First-principles data

CaLa3Pd2Zn4 in C2 was studied in SG4, where its formation energy from the elements equals -0.46 eV/atom. Within DFT (r2SCAN), Y3CuNi2 in P4/mmm is found to have a formation energy from the elements of -0.30 eV/atom. Within DFT (r2SCAN), Ga4AlSbAs4 in R3m is found to have a formation energy from the elements of -0.42 eV/atom. YZrInGa in F-43m was studied in SOGGA, where its formation energy from the elements equals -0.40 eV/atom. Within rVV10, Ta2VMnCo2 in C2/m (remark: doubtful: it includes the strain energy of another functional's geometry) is found to have a formation energy from the elements of -0.26 eV/atom. Within RPA@r2SCAN, Na2SrO2 in P-3m1 (remark: doubtful: it includes the strain energy of another functional's geometry) is found to have a formation energy from the elements of -2.05 eV/atom. Within vdW-DF-cx, Mo4GeC2Sb in P-6m2 (remark: doubtful: it includes the strain energy of another functional's geometry) is found to have a formation energy from the elements of -0.05 eV/atom. SbAu3 in Pmmn was studied in hybrid DFT (HSE06), where its formation energy from the elements equals 0.06 eV/atom. CsHF in C2/m was studied in PET-MAD-S 1.6 (machine-learned potential), where its formation energy from the elements equals -1.86 eV/atom. Within DFT (PBEsol), Ti2VSi2 in P4/mbm is found to have a formation energy from the elements of -0.77 eV/atom. CdPb2Sn2Te5 in Imm2 was studied in DFT (PBEsol), where its formation energy from the elements equals -0.31 eV/atom. Within DFT (PBEsol), ordered In0.6Ga0.4N in R3m is found to have a formation energy from the elements of -0.15 eV/atom. Sr2OsRuFe2Si4 in C222 was studied in r2SCAN+rVV10 (remark: not the ground state), where its formation energy from the elements equals -0.45 eV/atom. SrTaN2 in R-3m was studied in SG4, where its formation energy from the elements equals -1.09 eV/atom. Within PET-OMat-S (machine-learned potential), LiYAuIn in F-43m is found to have a formation energy from the elements of -0.66 eV/atom. Within SG4, LaLu3S4TeSe in P1 is found to have a formation energy from the elements of -1.82 eV/atom. Within r2SCAN+rVV10, Sr4PtAu in P4/mmm is found to have a formation energy from the elements of -0.59 eV/atom. SrGaP in P4/nmm was studied in SevenNet-l3i5 (machine-learned potential), where its formation energy from the elements equals -0.70 eV/atom. Within DFT (r2SCAN), La2PdCu in Amm2 is found to have a formation energy from the elements of -0.49 eV/atom. Within SCAN, Na5PS in P4/mmm is found to have a formation energy from the elements of -0.78 eV/atom. Within rVV10, CN2OS2 in P2_12_12_1 is found to have a formation energy from the elements of 0.09 eV/atom. Within hybrid DFT (HSE06), CaFeO4 in I4_1/a (remark: doubtful: two programs disagree under PBEsol) is found to have a formation energy from the elements of -1.44 eV/atom. Within DFT (r2SCAN), Ba4Pb2BiAsSb2 in Pm is found to have a formation energy from the elements of -0.92 eV/atom. Ta3Ga2 in P4/mbm was studied in DFT (LDA), where its formation energy from the elements equals -0.31 eV/atom. Ga4N3P in Cm was studied in DFT (PBEsol), where its formation energy from the elements equals -0.33 eV/atom. Within DFT (r2SCAN), LaYGeMoO8 in I-4 is found to have a formation energy from the elements of -2.88 eV/atom. HfAuIn in F-43m was studied in hybrid DFT (HSE06) (remark: doubtful: it includes the strain energy of another functional's geometry), where its formation energy from the elements equals -0.47 eV/atom. CaSc2Au3 in P4/mmm was studied in DFT (r2SCAN), where its formation energy from the elements equals -0.86 eV/atom. Sc2Cd2C in R-3m was studied in DFT (PBEsol), where its formation energy from the elements equals -0.39 eV/atom. Zr2Ag3Ge in Pmm2 was studied in DFT (PBEsol), where its formation energy from the elements equals -0.25 eV/atom. Within DFT (PBEsol), KSr2SbO in P4/mmm is found to have a formation energy from the elements of -1.55 eV/atom. WRuRhPt in Pmmm was studied in DFT (PBEsol), where its formation energy from the elements equals -0.20 eV/atom.